DFT results

the reaction Si(NH2)3(CH2SiH3) + H2O → SiH3(CH3) + Si(OH)(NH2)3 in aqueous solution (pure water as a continuum only, non-dissociated solutes at 1 mol/L) was studied in PBE0-D3(BJ)/SMD//B3LYP-D4 (remark: checked against only a few measurements), where its ΔG at 25 °C equals -94.9 kJ/mol.
Within LC-ωPBE-D3(BJ)/SMD//B3LYP-D4, the reaction HF + Si(OH)3(OHfF3) → Si(OH)4 + HfF4 in aqueous solution (pure water as a continuum only, non-dissociated solutes at 1 mol/L) (remark: checked against only a few measurements; the continuum hydrates HF too weakly) is found to have a ΔG at 25 °C of -37.6 kJ/mol.
the aqueous H2O + Si(OH)3(OHf(OH)3) reaction that gives Si(OH)4 + Hf(OH)4 (pure water as a continuum only, non-dissociated solutes at 1 mol/L) was studied in LC-ωPBE-D3(BJ)/SMD//B3LYP-D4 (remark: checked against only a few measurements), where its ΔG at 25 °C equals 17.0 kJ/mol.
Within r2SCAN-D4/SMD//B3LYP-D4, the aqueous HF + Si(OH)3(OSi(OSiH3)3) reaction that gives SiF(OH)3 + Si(OH)(OSiH3)3 (pure water as a continuum only, non-dissociated solutes at 1 mol/L) (remark: checked against only a few measurements; the continuum hydrates HF too weakly) is found to have a ΔG at 25 °C of -32.6 kJ/mol.
the reaction HF + GeHF2(GeH3) → GeHF3 + GeH4 in aqueous solution (pure water as a continuum only, non-dissociated solutes at 1 mol/L) was studied in PBE0-D3(BJ)/SMD//B3LYP-D4 (remark: checked against only a few measurements; the continuum hydrates HF too weakly), where its ΔG at 25 °C equals -16.2 kJ/mol.
Within ωB97M-V/SMD//B3LYP-D4, the aqueous reaction Si(NH2)3(NHBH2) + H3PO4 → BH2(NH2) + Si(NH2)3(OP(O)(OH)2) (undissociated molecules at 1 mol/L in pure water, no explicit solvent) (remark: checked against only a few measurements) is found to have a ΔG at 25 °C of -92.0 kJ/mol and a change in electronic energy on reaction of -106.9 kJ/mol.
the reaction Cl2 + SiH2(SiH3)2 → SiH3Cl + SiH2Cl(SiH3) in aqueous solution (pure water as a continuum only, non-dissociated solutes at 1 mol/L) was studied in DLPNO-CCSD(T)/CBS//B3LYP-D4 plus ωB97M-V/SMD solvation (remark: checked against only a few measurements), where its ΔG at 25 °C equals -352.6 kJ/mol.
Within DLPNO-CCSD(T)/CBS//B3LYP-D4 plus ωB97M-V/SMD solvation, the aqueous reaction H2O2 + SiHF(OH)2 → H2O + SiF(OH)3 (undissociated molecules at 1 mol/L in pure water, no explicit solvent) (remark: checked against only a few measurements) is found to have a ΔG at 25 °C of -456.8 kJ/mol.
the aqueous HF + Si(OH)3(CH(SiH3)2) reaction that gives SiF(OH)3 + SiH3(CH2SiH3) (pure water as a continuum only, non-dissociated solutes at 1 mol/L) was studied in DLPNO-CCSD(T)/CBS//B3LYP-D4 plus ωB97M-V/SMD solvation (remark: checked against only a few measurements; the continuum hydrates HF too weakly), where its ΔG at 25 °C equals -127.6 kJ/mol.
the reaction H2O2 + Ge(SiH3)3(SiH2OH) → H2O + Ge(SiH3)3(OSiH2OH) in aqueous solution (pure water as a continuum only, non-dissociated solutes at 1 mol/L) was studied in DLPNO-CCSD(T)/CBS//B3LYP-D4 plus ωB97M-V/SMD solvation (remark: checked against only a few measurements), where its ΔG at 25 °C equals -437.4 kJ/mol.
Within ωB97M-V/SMD//B3LYP-D4, the aqueous HF + Hf(OH)3(OHf(OH)3) reaction that gives HfF(OH)3 + Hf(OH)4 (pure water as a continuum only, non-dissociated solutes at 1 mol/L) (remark: checked against only a few measurements; the continuum hydrates HF too weakly) is found to have a ΔG at 25 °C of -49.7 kJ/mol and a change in electronic energy on reaction of -29.5 kJ/mol.
the reaction H2O2 + GeH2(GeH3)2 → H2O + GeH2(GeH3)(OGeH3) in aqueous solution (pure water as a continuum only, non-dissociated solutes at 1 mol/L) was studied in ωB97M-V/C-PCM//B3LYP-D4 (remark: checked against only a few measurements), where its ΔG at 25 °C equals -335.0 kJ/mol.
the reaction HF + GeF(OH)2(SiH3) → GeF2(OH)2 + SiH4 in aqueous solution (pure water as a continuum only, non-dissociated solutes at 1 mol/L) was studied in LC-ωPBE-D3(BJ)/SMD//B3LYP-D4 (remark: checked against only a few measurements; the continuum hydrates HF too weakly), where its ΔG at 25 °C equals -30.2 kJ/mol.
Within ωB97M-V/SMD//B3LYP-D4, the reaction Si(NH2)3(NHSiH3) + H2O → NH3 + Si(OH)(NH2)2(NHSiH3) in aqueous solution (pure water as a continuum only, non-dissociated solutes at 1 mol/L) (remark: checked against only a few measurements) is found to have a ΔG at 25 °C of -50.9 kJ/mol and a change in electronic energy on reaction of -39.9 kJ/mol.
the reaction HCl + SiF2(OSiH3)2 → SiF2Cl(OSiH3) + SiH3(OH) in aqueous solution (pure water as a continuum only, non-dissociated solutes at 1 mol/L) was studied in ωB97M-V/SMD//B3LYP-D4 (remark: checked against only a few measurements), where its ΔG at 25 °C equals 29.8 kJ/mol and its change in electronic energy on reaction equals 27.8 kJ/mol.
the aqueous reaction H2O + Si(OH)(CH2SiH3)3 → SiH3(CH3) + Si(OH)2(CH2SiH3)2 (undissociated molecules at 1 mol/L in pure water, no explicit solvent) was studied in DLPNO-CCSD(T)/CBS//B3LYP-D4 plus ωB97M-V/SMD solvation (remark: checked against only a few measurements), where its ΔG at 25 °C equals -96.6 kJ/mol.
the reaction HCl + In(OH)2(PH2)(H2O) → PH3 + InCl(OH)2(H2O) in aqueous solution (pure water as a continuum only, non-dissociated solutes at 1 mol/L) was studied in DLPNO-CCSD(T)/CBS//B3LYP-D4 plus ωB97M-V/SMD solvation (remark: checked against only a few measurements), where its ΔG at 25 °C equals -66.4 kJ/mol.
Within ωB97M-V/C-PCM//B3LYP-D4, the aqueous reaction H3FO6Si4 (SMILES F[Si]12O[SiH]3O[SiH](O[SiH](O3)O1)O2) + H2O → H5FO7Si4 (SMILES O[SiH]1O[SiH]2O[SiH](O1)O[Si](O)(F)O2) (pure water as a continuum only, non-dissociated solutes at 1 mol/L) (remark: checked against only a few measurements) is found to have a ΔG at 25 °C of -60.2 kJ/mol.
the aqueous reaction H3PO4 + Sc(OH)2(OScF(OH)(H2O))(H2O) → ScF(OH)(OP(O)(OH)2)(H2O) + Sc(OH)3(H2O) (pure water as a continuum only, non-dissociated solutes at 1 mol/L) was studied in LC-ωPBE-D3(BJ)/SMD//B3LYP-D4 (remark: checked against only a few measurements), where its ΔG at 25 °C equals -14.9 kJ/mol.
the aqueous reaction H3PO4 + Ge(OH)3(SGeH3) → P(O)(OH)2(OGe(OH)3) + SH(GeH3) (undissociated molecules at 1 mol/L in pure water, no explicit solvent) was studied in PBE0-D3(BJ)/SMD//B3LYP-D4 (remark: checked against only a few measurements), where its ΔG at 25 °C equals 14.5 kJ/mol.
Within LC-ωPBE-D3(BJ)/SMD//B3LYP-D4, the reaction HF + Si(OSiH3)3(NHSiH3) → SiF(OSiH3)3 + SiH3(NH2) in aqueous solution (pure water as a continuum only, non-dissociated solutes at 1 mol/L) (remark: checked against only a few measurements; the continuum hydrates HF too weakly) is found to have a ΔG at 25 °C of -59.2 kJ/mol.
the reaction Si(CH3)2(OSiH3)2 + HF → SiF(CH3)2(OSiH3) + SiH3(OH) in aqueous solution (pure water as a continuum only, non-dissociated solutes at 1 mol/L) was studied in ωB97M-V/SMD//B3LYP-D4 (remark: checked against only a few measurements; the continuum hydrates HF too weakly), where its ΔG at 25 °C equals -33.5 kJ/mol and its change in electronic energy on reaction equals -27.9 kJ/mol.
Within ωB97M-V/C-PCM//B3LYP-D4, the aqueous reaction HF + H8F2O5Si5 (SMILES F[Si]1(F)O[SiH2]O[SiH2]O[SiH2]O[SiH2]O1) → SiF3(OSiH2OSiH2OSiH2OSiH2OH) (pure water as a continuum only, non-dissociated solutes at 1 mol/L) (remark: checked against only a few measurements) is found to have a ΔG at 25 °C of 9.8 kJ/mol.
Within ωB97M-V/SMD//B3LYP-D4, the aqueous-phase reaction [Si(OH)3(BH3)]⁻ + H2O2 → [Si(OH)3(OBH3)]⁻ + H2O (pure water as a continuum only, non-dissociated solutes at 1 mol/L) (remark: checked against only a few measurements) is found to have a ΔG at 25 °C of -484.8 kJ/mol and a change in electronic energy on reaction of -504.2 kJ/mol.
the aqueous reaction H13FSi9 (SMILES F[Si]12[SiH2][SiH]3[SiH2][SiH]([SiH2][SiH]1[SiH2]3)[SiH2]2) + H2O → H15FOSi9 (SMILES O[Si]1(F)[SiH2][SiH]2[SiH2][SiH2][SiH2][SiH]([SiH2]2)[SiH2]1) (pure water as a continuum only, non-dissociated solutes at 1 mol/L) was studied in ωB97M-V/SMD//B3LYP-D4 (remark: checked against only a few measurements), where its ΔG at 25 °C equals -76.3 kJ/mol and its change in electronic energy on reaction equals -99.4 kJ/mol.
Within ωB97M-V/SMD//B3LYP-D4, the reaction HF + SiCl(OSiH3)3 → HCl + SiF(OSiH3)3 in aqueous solution (pure water as a continuum only, non-dissociated solutes at 1 mol/L) (remark: checked against only a few measurements; the continuum hydrates HF too weakly) is found to have a ΔG at 25 °C of -41.6 kJ/mol and a change in electronic energy on reaction of -39.8 kJ/mol.
the aqueous reaction HBr + Ga(OH)2(OGa(OH)2(H2O))(H2O) → GaBr(OH)2(H2O) + Ga(OH)3(H2O) (undissociated molecules at 1 mol/L in pure water, no explicit solvent) was studied in LC-ωPBE-D3(BJ)/SMD//B3LYP-D4 (remark: checked against only a few measurements), where its ΔG at 25 °C equals -30.4 kJ/mol.
Within LC-ωPBE-D3(BJ)/SMD//B3LYP-D4, the reaction Si(CH3)(OSiH3)3 + H2O → CH4 + Si(OH)(OSiH3)3 in aqueous solution (pure water as a continuum only, non-dissociated solutes at 1 mol/L) (remark: checked against only a few measurements) is found to have a ΔG at 25 °C of -89.6 kJ/mol.
Within DLPNO-CCSD(T)/CBS//B3LYP-D4 plus ωB97M-V/SMD solvation, the aqueous HCl + Ti(OH)3(NHTi(OH)3) reaction that gives Ti(OH)3(NH2) + TiCl(OH)3 (pure water as a continuum only, non-dissociated solutes at 1 mol/L) (remark: checked against only a few measurements) is found to have a ΔG at 25 °C of -109.5 kJ/mol.
the aqueous reaction HF + SiH2(OH)(SiH2SiH3) → SiH2F(OH) + Si2H6 (undissociated molecules at 1 mol/L in pure water, no explicit solvent) was studied in r2SCAN-D4/SMD//B3LYP-D4 (remark: checked against only a few measurements; the continuum hydrates HF too weakly), where its ΔG at 25 °C equals -142.7 kJ/mol.
Within ωB97M-V/SMD//B3LYP-D4, the reaction HF + Si(OH)2(NHSiH3)2 → SiH3(NH2) + SiF(OH)2(NHSiH3) in aqueous solution (pure water as a continuum only, non-dissociated solutes at 1 mol/L) (remark: checked against only a few measurements; the continuum hydrates HF too weakly) is found to have a ΔG at 25 °C of -71.8 kJ/mol and a change in electronic energy on reaction of -66.3 kJ/mol.
the reaction HBr + Ge(OH)3(OSiH3) → SiH3(OH) + GeBr(OH)3 in aqueous solution (pure water as a continuum only, non-dissociated solutes at 1 mol/L) was studied in LC-ωPBE-D3(BJ)/SMD//B3LYP-D4 (remark: checked against only a few measurements), where its ΔG at 25 °C equals -26.8 kJ/mol.